{"formula": "RuCoIrNiSi8", "sg": "Pmm2", "xc": "PET-OMat-S (machine-learned potential)", "formation energy per atom [eV atom⁻¹]": -0.4}
{"formula": "cubic KBH4", "sg": "F-43m", "xc": "PET-MAD-S 1.6 (machine-learned potential)", "formation energy per atom [eV atom⁻¹]": -0.4, "experimental value": "formation enthalpy = -227 kJ/mol (cubic, 298 K)"}
{"formula": "MgSc4In2HfO12", "sg": "C2", "xc": "DFT-LDA", "remark": "doubtful: it includes the strain energy of another functional's geometry", "formation energy per atom [eV atom⁻¹]": -3.1}
{"formula": "tantalum niobium carbide Ta5NbC6", "sg": "Pmmm", "xc": "vdW-DF2", "formation energy per atom [eV atom⁻¹]": -0.6}
{"formula": "tantalum oxide Ta2O5", "sg": "Pmmn", "xc": "DFT (PBE)", "formation energy per atom [eV atom⁻¹]": -2.8, "experimental value": "Ta2O5 (phase not stated): formation enthalpy = -488.8 kcal/mol (298 K, combustion calorimetry)"}
{"formula": "spinel Cd2SnO4", "xc": "DFT (PBEsol)", "formation energy per atom [eV atom⁻¹]": -1.3}
{"formula": "PdAs2", "sg": "C2/c", "xc": "PET-OMat-S (machine-learned potential)", "formation energy per atom [eV atom⁻¹]": -0.3}
{"formula": "I3ClF12", "sg": "Cm", "xc": "PET-MAD-S 1.6+D3(BJ) (machine-learned potential)", "formation energy per atom [eV atom⁻¹]": -1.3}
{"formula": "Hf3C2N", "sg": "Immm", "xc": "DFT (PBE)", "formation energy per atom [eV atom⁻¹]": -1.3}
{"formula": "intermetallic W3Mo", "sg": "P2_1/m", "xc": "PET-OMAD-S (machine-learned potential)", "formation energy per atom [eV atom⁻¹]": 0.0}
{"formula": "magnesium bismuth oxide MgBi2O6", "sg": "Pmn2_1", "xc": "DFT (PBEsol)", "formation energy per atom [eV atom⁻¹]": -1.2}
{"formula": "SnGe2SiO8", "sg": "P2", "xc": "RPBE", "remark": "doubtful: it includes the strain energy of another functional's geometry", "formation energy per atom [eV atom⁻¹]": -1.5}
{"formula": "scandium aluminum gallium nitride Sc3Al2GaN6", "sg": "C2/m", "xc": "DFT (PBE)", "formation energy per atom [eV atom⁻¹]": -1.3}
{"formula": "HfTe2", "sg": "P-3m1", "xc": "PBE+D3(BJ)", "formation energy per atom [eV atom⁻¹]": -0.8}
{"formula": "Y2Ni2SiTe", "sg": "R3m", "xc": "DFT (PBE)", "remark": "doubtful: it includes the strain energy of another functional's geometry", "formation energy per atom [eV atom⁻¹]": -0.8}
{"formula": "Os3RuP8", "sg": "C2/m", "xc": "DFT (PBE)", "remark": "doubtful: it includes the strain energy of another functional's geometry", "formation energy per atom [eV atom⁻¹]": -0.6}
{"formula": "Cd2Sn2As3P", "sg": "C2", "xc": "r2SCAN+D3(BJ)", "remark": "doubtful: it includes the strain energy of another functional's geometry", "formation energy per atom [eV atom⁻¹]": -0.2}
{"formula": "CrMo5Si2", "sg": "P-4m2", "xc": "DFT (PBEsol)", "remark": "doubtful: it includes the strain energy of another functional's geometry", "formation energy per atom [eV atom⁻¹]": -0.3}
{"formula": "zirconium platinum germanide ZrPtGe2", "sg": "Pmn2_1", "xc": "optB88-vdW", "remark": "doubtful: it includes the strain energy of another functional's geometry", "formation energy per atom [eV atom⁻¹]": -0.6}
{"formula": "Mo3WS12", "sg": "P4", "xc": "r2SCAN+D3(BJ)", "formation energy per atom [eV atom⁻¹]": -0.5}
{"formula": "CdMg2ZnO4", "sg": "Amm2", "xc": "DFT (PBEsol)", "formation energy per atom [eV atom⁻¹]": -1.9}
{"formula": "GeSiO4", "sg": "Pmn21", "xc": "MACE-MPA-0 (machine-learned potential)", "formation energy per atom [eV atom⁻¹]": -2.3}
{"formula": "magnesium cadmium zinc oxide MgCdZn2O4", "sg": "Pm", "xc": "revPBE+D3", "formation energy per atom [eV atom⁻¹]": -1.6}
{"formula": "SrLaGaO4", "sg": "I4mm", "xc": "DFT (PBE)", "remark": "doubtful: it includes the strain energy of another functional's geometry", "formation energy per atom [eV atom⁻¹]": -2.7}
{"formula": "LaSc3Co4Te4", "sg": "P-43m", "xc": "DFT (PBEsol)", "remark": "doubtful: it includes the strain energy of another functional's geometry", "formation energy per atom [eV atom⁻¹]": -0.8}
{"formula": "BaH2GeO4", "sg": "I-42d", "xc": "MACE-MPA-0 (machine-learned potential)", "formation energy per atom [eV atom⁻¹]": -2.0}
{"formula": "tungsten vanadium oxide WVO4", "sg": "P2_1", "xc": "DFT-LDA", "remark": "doubtful: it includes the strain energy of another functional's geometry", "formation energy per atom [eV atom⁻¹]": -2.5}
{"formula": "Zr2TiSnS5Se3", "case": "atomically thin sheet", "xc": "r2SCAN meta-GGA", "remark": "doubtful: it includes the strain energy of another functional's geometry", "formation energy per atom [eV atom⁻¹]": -1.3}
{"formula": "titanium tungsten nitride TiWN", "sg": "Cm", "xc": "DFT (PBEsol)", "remark": "doubtful: it includes the strain energy of another functional's geometry", "formation energy per atom [eV atom⁻¹]": -1.1}
{"formula": "lutetium mercury sulfide Lu2HgS4", "sg": "Fd-3m", "xc": "DFT (PBE)", "remark": "doubtful: it includes the strain energy of another functional's geometry", "formation energy per atom [eV atom⁻¹]": -1.5}
{"formula": "In4GaP2Sb3", "sg": "Cm", "xc": "PBE+D3", "formation energy per atom [eV atom⁻¹]": -0.2}
{"formula": "Cs2SnBr2ClI3", "sg": "Fmm2", "xc": "PET-OMAD-S (machine-learned potential)", "formation energy per atom [eV atom⁻¹]": -1.3}